Formula; Space group; Theory; Calculated band gap [eV]
InIrV2O8; C2/m; DFT-r2SCAN; 1.5